Task: estimate the DD-PBE0 result for Cu2CdSiSe4 in Pmn21 (+2% uniaxial strain along [100], other dimensions held).
Answer: theoretical minimum vertical band gap 1.227 eV

Q: What does optB88-vdW give for MnCo in Pm-3m?
A: The DOS within ~0.2 eV of E_F is 0.903 states/eV per atom, the mean Fermi speed is 3.299 10⁵ m/s, the spin polarization ratio near the Fermi energy is 79.76 % and the largest single-site spin moment (m_max) is 2.797 μ_B.

Q: What does HSE06 give for trigonal ordered Cs1.5Rb0.5NaSb in P3m1, no. 156?
A: The min. optical phonon freq. at Γ (imag. as negative) is 31.03 cm^-1.

Task: estimate the BEEF-vdW result for Ta2PdSi2 in Immm.
Answer: volume per atom 15 Å³ per atom

Task: estimate the PBEsol result for hexagonal ordered Y2In0.5Al0.5 in P-6m2, no. 187 (remark: without LO-TO splitting).
Answer: ω_max(Γ) 235 cm^-1

Task: estimate the MACE-MPA-0 (machine-learned potential) result for orthorhombic TaNbWC3 in Fmm2, no. 42.
Answer: volume per atom 11 Å³ per atom

Q: What does PET-MAD-S 1.6 (machine-learned potential) give for rhombohedral B5P3AsSb in R3m, no. 160?
A: The VRH shear modulus G is 128.6 GPa, the Young's modulus E in the Hill approximation is 299.7 GPa, the elastic stiffness constant C11 is 332.9 GPa, the elastic stiffness constant C12 is 67.98 GPa, the elastic stiffness constant C13 is 42.18 GPa and the elastic stiffness constant C33 is 372.1 GPa.

Q: What does r2SCAN give for SnSi3 in P-4m2 (at 0.5 GPa)?
A: The relative volume change is -0.626 %.

Task: estimate the r2SCAN result for orthorhombic ordered Zr0.5Ti0.5MoN2 in Pmmm, no. 47.
Answer: ρ 7.716 g/cm^3, ⟨d_NN⟩ 2.147 angstrom, unit-cell parameter a 3.067 angstrom, b-axis lattice constant 4.404 angstrom, c-axis lattice parameter 6.166 angstrom and Mo-site bond length averaged over the 6 nearest neighbours 2.184 angstrom

Task: estimate the r2SCAN result for trigonal GeSi5 in P3m1, no. 156 (-2.25% (0001) biaxial strain, out-of-plane dimension fixed).
Answer: theoretical minimum vertical band gap 1.924 eV

Task: estimate the SevenNet-l3i5 (machine-learned potential) result for cubic K2HfTaO6 in Fm-3m, no. 225 (remark: without LO-TO splitting).
Answer: ω_max(Γ) 848 cm^-1

Q: What does PBEsol give for Sc6CuP2 in P-62m?
A: The E_f is -0.8 eV atom⁻¹.

Q: What does PBEsol give for tetragonal ScW in P4/nmm, no. 129?
A: The bulk resistivity at room temperature is 19 μΩ·cm.

Task: estimate the revTPSS result for trigonal Mo2C in P-3m1, no. 164.
Answer: DOS within ~0.2 eV of E_F 0.490 states/eV per atom and mean Fermi speed 6.211 10⁵ m/s

Task: estimate the r2SCAN result for ZrAuZnSn in Pmmm.
Answer: DOS within ~0.2 eV of E_F 0.334 states/eV per atom, mean Fermi speed 6.591 10⁵ m/s, direction-averaged Drude plasma frequency 4.777 eV and ρ × λ (directional average) 16.56 10⁻¹⁶ Ω m²

Q: What does PBEsol give for monoclinic W3TaN4 in Pm, no. 6?
A: The theoretical band-gap energy is 0.0 eV.

Task: estimate the r2SCAN0 result for wurtzite CdSe in P63mc (-0.5% biaxial strain in the (10-10) plane).
Answer: theoretical minimum vertical band gap 2.491 eV
When unstrained CdSe (P63mc) is measured, the band gap is 1.8 eV (295 K).

Task: estimate the HISS result for monoclinic ordered Mg0.5Zn0.5Se in Cm, no. 8.
Answer: theoretical band-gap energy 3.4 eV

Task: estimate the PET-MAD-S 1.6 (machine-learned potential) result for trigonal CaInGeH in P3m1, no. 156.
Answer: E_f -0.4 eV atom⁻¹

Task: estimate the EAM (force field) result for tetragonal ZrTa7 in P4/mmm, no. 123.
Answer: min. optical phonon freq. at Γ (imag. as negative) 83.04 cm^-1

Task: estimate the PET-OMat-S (machine-learned potential) result for tetragonal AgZn2AlTe4 in I-42m, no. 121.
Answer: elastic stiffness constant C44 24.61 GPa, Hill-averaged Poisson ratio 0.309, polycrystalline longitudinal sound velocity 3.543 km s⁻¹, transverse sound velocity v_t of the polycrystalline aggregate 1.863 km s⁻¹ and Debye temperature from elastic wave velocities 198.5 K

Task: estimate the PBEsol result for rhombohedral ordered CdS0.5Se0.25Te0.25 in R3m, no. 160 (uniaxial strain ∥ [1-100]: -0.75%).
Answer: volume per atom 28 Å³ per atom

Q: What does PBEsol give for tetragonal CsRbGeF4Br2 in I-4m2, no. 119?
A: The static dielectric constant κ is 5.

Task: estimate the optB88-vdW result for orthorhombic CuAlSSe in I212121, no. 24.
Answer: E_f -0.8 eV atom⁻¹